DFT results

With PBEsol on HSE06 geometries, we obtain for a nearest-neighbor Hf_Al–V_Al pair in alpha-aluminum oxide (space group No. 167) (charge -3, spin 1/2, about C1 symmetry, nucleus: Al with 6 O at 1.86 to 1.95 Å, part of the defect, 3.58 Å from the atom with the most spin) (remark: the sign means little, as η is near 1) an aluminum-27 nuclear quadrupole coupling eQV_zz/h of 4.96 MHz.
Calculations on AlHCl_ads → AlH_ads + Cl_ads on aluminum-terminated NiAl(100) with RPBE//rev-vdW-DF2 (remark: an earlier saddle may be higher) yield a transition-state energy relative to the adsorbed reactant of 0.51 eV.
Calculations on N on P's site next to a vacancy of In in zinc-blende InP (space group F-43m) (charge -2, spin 1/2, about Cs symmetry, nucleus: N with 3 In at 2.11 to 2.12 Å, part of the defect, 4.65 Å from the atom with the most spin) with HSE06 yield a ¹⁴N Fermi contact hyperfine constant of 0.23 MHz, a dipolar hyperfine coupling T of ¹⁴N (A∥ = A_iso + 2T) of 0.26 MHz, a quadrupolar coupling constant CQ for nitrogen-14 of -3.71 MHz, a nuclear quadrupole coupling asymmetry η of 0.04, a spin-up minus spin-down electron count in the atom's Voronoi cell of 0.004 electrons and a local p-channel spin population (PAW-sphere projection) of 0.003 electrons.
Calculations on an O atom (bonded to 2 In and 1 Ga at 1.89 to 2.15 Å) in amorphous In-Ga-Zn oxide (In:Ga:Zn = 3:2:1) (defect-free, quenched sample 6) with LAK on r2SCAN geometries (remark: such values missed their lab check; a learned potential made the glass) yield a nuclear quadrupole coupling constant C_Q of ¹⁷O of 5.06 MHz.
Calculations on an isolated Mg atom adsorbed at the B-type ledge of Ir(111) (triangular microfacet geometry) with r2SCAN+rVV10 (remark: this method missed its lab check on barriers; the program warned about an electronic state) yield a migration barrier on the upper terrace, by hopping of 0.140 eV, an edge-diffusion activation barrier at the lower step edge (hop mechanism) of 0.273 eV, a descent saddle-point energy for the hop mechanism, relative to the upper-edge adsorption site of 0.417 eV and a step-edge (Ehrlich–Schwoebel) barrier for interlayer hopping, descent saddle minus terrace saddle of 0.352 eV.
With RPBE on rescaled r2SCAN geometries, we obtain for an unsupported (001) film with a thickness of 2.86 nm, made of Ru2Al3 (space group No. 139) (20 atomic layers, both faces Al-terminated and cut 1.26 Å above the next Ru layer, 300 K, current along [110]) (remark: not checked against measurements) a ballistic conductance per unit width at E − EF = -0.2 eV of 21.8 G₀/nm, a ballistic conductance per unit width at E − EF = -0.1 eV of 19.6 G₀/nm, a ballistic conductance per unit width at E − EF = +0.1 eV of 16.7 G₀/nm and a ballistic conductance per unit width at E − EF = +0.2 eV of 15.4 G₀/nm.
With r2SCAN+rVV10, we obtain for the etch reaction CuO(s) + 2 HCl(g) + 2 PMe3(g) → CuCl2(PMe3)2(g) + H2O(g) of bulk solid phase of CuO (space group P21/c) (remark: r2SCAN+rVV10 distorts this crystal's cell) a ΔE_overall per atom removed of -2.43 eV.
With r2SCAN ΔSCF on r2SCAN+rVV10 geometries, we obtain for a Cl atom (bonded to 3 W of the surface; one of 2 alike) of the adsorbed product of the step TiCl3* → TiCl2* + Cl* (earlier: TiCl4 dissociates at its bond to Cl) on bare W(110) slab (coverage 0.88 per nm²) (remark: not checked against measurements; the product may have lower forms) a Cl 2p3/2 binding energy shift relative to Cl bonded to Ti in gas-phase TiCl4 (work function of the adsorbate-free surface added) of -1.61 eV, a Cl 2p3/2 BE shift, initial-state part (adsorbate-free surface WF added, reference: Cl bonded to Ti in gas-phase TiCl4) of 1.12 eV and a Cl 2p3/2 BE shift due to final-state effects, referenced to Cl bound to Ti in TiCl4 vapor (WF of the adsorbate-free surface added to the BE) of -2.73 eV.
Calculations on an unsupported (110) film with a thickness of 0.29 nm, made of ditantalum silicide (space group No. 140) (3 atomic layers, both faces Ta-terminated and cut 0.75 Å above the next Si layer, 300 K, current along [001]) with r2SCAN (remark: not checked against measurements; the relaxation wasn't fully converged; magnetic here, unlike the bulk, perhaps spuriously; functionals differ widely on its moments) yield a ballistic conductance per unit width at E − EF = -0.2 eV of 3.83 G₀/nm, a ballistic conductance per unit width at E − EF = -0.1 eV of 3.60 G₀/nm, a ballistic conductance per unit width at E − EF = +0.1 eV of 3.27 G₀/nm and a ballistic conductance per unit width at E − EF = +0.2 eV of 3.65 G₀/nm.
Calculations on the aqueous cleavage of the Si-O bond of SiF-O at a corner of the prism Si6O9, on the edge between its two triangles, whose other corners bear H (a cluster model of SiO2) by HF2⁻ (3 further explicit waters, etchant at 1 mol/L, associative path) with PBE0-D3(BJ)/SMD//B3LYP-D4 (remark: this method missed its lab check; in ωB97M-V/SMD it lies below a neighboring minimum, so is no barrier from that side) yield a free energy of the H-transfer transition state TS3 relative to the isolated reactants at 25 °C of 20.1 kJ/mol.
Calculations on a nearest-neighbor Al_Zr–C_O pair in m-zirconium dioxide (charge 0, spin 1/2, on the O site with 3 Zr at a mean 2.09 Å, about C1 symmetry, nucleus: O with 3 Zr at 2.03 to 2.17 Å, 2.98 Å from the atom with the most spin) with HSE06 (remark: this charge is never the stable one) yield a ¹⁷O Fermi contact term of -7.21 MHz, an A_dip(¹⁷O) (A∥ = A_iso + 2A_dip) of -2.52 MHz, a ¹⁷O quadrupolar coupling constant CQ of 0.71 MHz, a nuclear quadrupole coupling asymmetry η of 0.40, a spin-up minus spin-down electron count in the atom's Voronoi cell of 0.020 electrons and a s-orbital spin population in the atom's PAW sphere of 0.001 electrons.
Calculations on [Ru(SO4)2(OH)(H2O)3]²⁻(aq) (octahedral, doublet, ligand bound by 2 sulfuryl O; ligand, in any protonation state: sulfate) with ωB97M-V/SMD//B3LYP-D4 with 12 explicit outer waters yield a total IAO charge on the outer water molecules of -0.38 e.
Calculations on an O atom (neighbours Ga at 1.85 Å (which has 4 O), Zn at 2.02 Å (4 O), Ga at 2.15 Å (6 O), In at 2.17 Å (5 O); 3.77 Å from the defect) at an O vacancy (charge +2; the missing O was bonded to 1 In, 2 Ga and 1 Zn; nearest metals In at 2.0 Å, Ga at 2.0 Å, Zn at 2.2 Å, Ga at 2.4 Å and Ga at 3.4 Å) in amorphous oxide with a metal composition of In:Ga:Zn = 2:3:1 with r2SCAN (remark: not checked against measurements; a learned potential made the glass; includes a lasting rearrangement of the glass; without the cell's charged background, about 0.2 eV higher per unit of positive charge; with the core hole its sign may differ) yield an initial-state chemical shift of the O 1s binding energy from its mean in the defect-free film of 0.39 eV and a defect-induced initial-state shift in the O 1s binding energy of the same atom of 0.73 eV.
Calculations on an O atom (bonded to 2 In and 2 Zn; 2.93 Å from the defect) at interstitial H (charge +1; as a hydroxyl; nearest metals Zn at 2.3 Å, Zn at 2.4 Å, In at 2.7 Å, Zn at 2.9 Å and In at 2.9 Å) in amorphous indium zinc oxide with an atomic In:Zn ratio of 2:1 with HSE06 on r2SCAN geometries (remark: such values missed their lab check; a learned potential made the glass) yield a nuclear quadrupole coupling constant C_Q of ¹⁷O of 3.03 MHz.
With PBEsol molecular dynamics, we obtain for one impact of a neutral 35 eV Ar atom on GaN(0001) with θ(Cl) = 3/4 ML, 1 ML being one per top Ga (incident along the normal, on a line that passes 1.42 Å from Cl 1.8 Å above the top and 0.16 Å from Ga 0.1 Å below the top, slab at 0 K) (remark: not checked against measurements; one trajectory, not a mean) an Ar kinetic energy after reflection of 5.22 eV and a kinetic energy of reflected argon normalised to its impact energy (E/E0) of 14.9 %.
Calculations on a gain peak (mostly the O-H stretch of weakly hydrogen-bonded OH bonded to two Zn) in the infrared difference spectrum (after less before, reacting groups only, field normal to the surface, 20 cm-1 line width) of the step O-H* + HfCl4 → O-HfCl3* + HCl on amorphous InGaZnO4 surface with 6.9 OH groups per nm² (1.2 nm² cell) with r2SCAN+rVV10 (remark: such values missed their lab check in r2SCAN+rVV10; one small patch, and a learned potential made the glass; the product may have lower forms) yield a harmonic frequency of 3718 cm-1.
With HSE06, we obtain for a nearest-neighbor Sc_Hf–Si_Hf pair in monoclinic hafnia (charge 0, spin 1/2, about C1 symmetry, nucleus: Si with 5 O at 1.67 to 1.84 Å, part of the defect, 1.73 Å from the atom with the most spin) (remark: a lower, rearranged state exists) a spin-up minus spin-down electron count in the atom's Voronoi cell of -0.004 electrons, a s-orbital spin population in the atom's PAW sphere of -0.002 electrons, a local p-channel spin population (PAW-sphere projection) of -0.004 electrons and a d-orbital spin population in the atom's PAW sphere of 0.001 electrons.
With rev-vdW-DF2, we obtain for Co(CO)4 adsorbed on Si-terminated CoSi2(111) precovered with 5.4 CH3 per nm² (1.12 nm² cell) (remark: the surface itself rearranges) a net adsorbate charge (Bader partitioning of the electron density) of -1.00 e, a Δφ on adsorption of 0.38 eV and a highest harmonic wavenumber of the adsorbate of 2032 cm-1.
Calculations on CH3CH2I on EtCp-precovered Rh(111) (1.9 EtCp/nm²) (1.57 nm² cell) with rev-vdW-DF2 yield a nearest-neighbour I_ads–Rh_surf distance of 2.67 Å, a max. C-H bond length (adsorbate) of 1.11 Å, a C–C bond distance in the adsorbate of 1.50 Å and a C-I bond length of the adsorbed species of 2.29 Å.
Calculations on a nearest-neighbor Sb_Si–V_Si pair in silicon (in its lowest form at each charge) with HSE06 (remark: the spin is unsure; a charge isn't stable at this strain) yield a formation energy shift for q = -1 at EF = EV under -2% in-plane biaxial strain on (001), energetically preferred orientation of -350 meV and a formation energy shift for q = -1 at EF = EV under +2% in-plane biaxial strain on (001), energetically preferred orientation of -43 meV.
With harmonic transition-state theory on optB88-vdW//rev-vdW-DF2, we obtain for the reaction HI* → H* + I* on Mo/Si-terminated tetragonal MoSi2(110) (remark: the same calculation in rev-vdW-DF2 missed its lab check on barriers) a log10 k_fwd (s⁻¹) at 200 °C of 11.6, a log10 k_fwd (s⁻¹) at 300 °C of 11.8, a log10 k_fwd (s⁻¹) at 400 °C of 11.9, a log10 of the site-normalized backward rate constant in s⁻¹ at unit coverages, 300 °C of 0.9 and a log10 γ at 300 °C, γ = reaction probability per gas-surface collision of 0.0.
Calculations on the band of the antisymmetric C-H stretch of CH3 bonded to N (the 2nd highest in wavenumber of 3 such; 4 modes per cell) at the reacting site after the step N-H* + Hf(NMe2)4 → N-Hf(NMe2)3* + HNMe2 on β-Si3N4(10-10) with 4.5 NH2 and 4.5 NH per nm² (1.3 nm² cell) with r2SCAN+rVV10 (remark: the product may have lower forms) yield an average bond length for the stretching mode of 1.103 Å and a Cartesian interatomic force constant along the bond of 26.7 eV/Å².
With r2SCAN+rVV10, we obtain for the band of the O-H stretch of OH bonded to Hf (the lower in wavenumber of 2 such; one mode per cell) at the reacting site after the step O-HfCl2(OH)* + H2O → O-HfCl(OH)2* + HCl (earlier: HfCl4 binds at O-H and loses Cl as HCl, then H2O replaces the grafted group's Cl with OH, releasing HCl) on α-cristobalite SiO2(101) with 4.9 single silanols per nm² (1.6 nm² cell) (remark: such values missed their lab check in r2SCAN+rVV10; the product may have lower forms) a harmonic frequency of 3809 cm-1, a ν_anh (Morse estimate) of 3624 cm-1 and a harmonic frequency of the deuterated isotopologue (D replacing H) of 2772 cm-1.
Calculations on an ordered monolayer of the alcohol C10H5F17O (R-OH → RO* + H*, R = 1H,1H,2H,2H-perfluorodecyl, H* on a surface anion) on rutile GeO2, clean (110) surface (3.74 molecules per nm², 2 per cell) with BEEF-vdW on rev-vdW-DF2 geometries (remark: not checked against measurements; sensitive to the slab's thickness; protons moved, so the layer isn't quite the equation's product) yield an energy change per molecule on reaction of the gas with the uncoated surface (negative if energy is released) of -1.87 eV.
Calculations on K_Sb in antimonselite (antimony triselenide) (on the 4c site with 6 Se neighbours at a mean 2.95 Å, in the growth that favours it most, with chemical potentials relative to the elements of -2.57 eV for K and -0.71 eV for Sb) with r2SCAN+rVV10 with HSE06 band edges (remark: not checked against measurements) yield a defect formation energy of the 0 charge state for EF at the valence band edge of 0.97 eV, a defect formation energy of the -1 charge state for EF at the valence band edge of 1.64 eV, a defect formation energy of the -2 charge state for EF at the valence band edge of 1.69 eV and a formation energy (EF = Eg/2) of 0.28 eV.
Calculations on an O atom (neighbours Ga at 1.87 Å (which has 4 O), Ga at 1.87 Å (4 O), Zn at 1.97 Å (4 O); 2.53 Å from the defect) at an O vacancy (charge 0; the missing O was bonded to 2 Ga and 1 Zn; nearest metals Ga at 1.4 Å, Ga at 1.6 Å, Zn at 2.3 Å, Ga at 2.8 Å and Ga at 3.2 Å) in amorphous gallium zinc oxide with an atomic Ga:Zn ratio of 5:1 (1 eV broadening, energy scale calibrated to ZnO's measured peak) with LAK with a full core hole on r2SCAN geometries (remark: such values missed their lab check; a learned potential made the glass) yield an onset energy of the oxygen K-edge NEXAFS spectrum at the 0.25 Mb level of 532.93 eV, an E_centroid (O K-edge XAS, 528–548 eV) of 538.50 eV, an energy of the 1st of 2 peaks in the oxygen K-edge X-ray absorption spectrum of 534.8 eV and an O K-edge absorption peak energy (2nd of 2 peaks) of 545.9 eV.
Calculations on a Zn atom (neighbours O at 1.90, 1.94 and 2.09 Å; H at 1.68 Å; nearest metal Zn at 3.04 Å; 1.68 Å from the defect) at an O vacancy holding one H (charge +1; as H on metal; the missing O was bonded to 1 Ga and 3 Zn; nearest metals Zn at 1.7 Å, Zn at 2.3 Å, Zn at 2.5 Å, Zn at 2.6 Å and Ga at 3.3 Å) in amorphous gallium zinc oxide with an atomic Ga:Zn ratio of 1:2 with LAK ΔSCF on r2SCAN geometries (remark: not checked against measurements; a learned potential made the glass; includes a lasting rearrangement of the glass; without the cell's charged background, about 0.2 eV higher per unit of positive charge) yield a zinc 2p core-level binding energy minus its mean value in the film without defects of -0.04 eV.
With r2SCAN, we obtain for an O atom (bonded to 1 In and 3 Ga; 2.87 Å from the defect) at an O vacancy (charge 0; the missing O was bonded to 1 In and 2 Ga; nearest metals Ga at 1.7 Å, Ga at 2.0 Å, In at 2.4 Å, In at 2.9 Å and Ga at 3.7 Å) in amorphous indium gallium oxide with an atomic In:Ga ratio of 2:1 (remark: not checked against measurements; a learned potential made the glass; it may ionize in a larger cell; with the core hole its sign may differ) an initial-state chemical shift of the O 1s binding energy from its mean in the defect-free film of 0.69 eV and a defect-induced initial-state shift in the O 1s binding energy of the same atom of -0.04 eV.
With r2SCAN, we obtain for migration of the silicon interstitial in molybdenum phosphide (space group No. 187) (remark: not checked against measurements) an Em along [001] of 1.07 eV, a migration barrier in all three dimensions of 1.36 eV and a highest saddle-point energy along the Si diffusion path relative to bulk Si of 5.75 eV.
With r2SCAN+rVV10//rev-vdW-DF2, we obtain for the reaction CF3C(O)CC(CF)O* → CC(O)CC(CF3)O* + F* on Al/Cu-terminated θ-CuAl2(101) (remark: the same calculation in rev-vdW-DF2 missed its lab check) a transition-state energy relative to the adsorbed reactant of 0.23 eV.
Calculations on Ru(C6H6)(chd) adsorbed on Ru(10-15) precovered with 5.9 O per nm² (1.69 nm² cell, chd: 1,3-cyclohexadiene) with RPBE//rev-vdW-DF2 (remark: the same calculation in rev-vdW-DF2 missed its lab check on clean surfaces; the layer rearranges into a higher form than its reference, and a lower one may exist; an adsorbate's ring lies on the surface, and has nearly left its metal; an adsorbed state may be short-lived; the search may have missed a lower arrangement of the layer) yield a change in E_ads with respect to the pristine surface (positive = less strongly bound) of 0.98 eV.
Calculations on interstitial N at the 1/2⟨110⟩ 60° dislocation in Au (space group Fm-3m) (Burgers vector 1/2⟨110⟩, line along ⟨110⟩, glide plane (111), one defect per 8.7 Å of line) with PBEsol yield a dNN(N) at the dislocation core of 2.09 Å, a Loewdin partial charge of the nitrogen atom at the dislocation core of -0.99 e, a lowest-energy site to core center distance of 4.9 Å and a Voronoi excess volume of its most favourable core site before segregation of 3.1 %.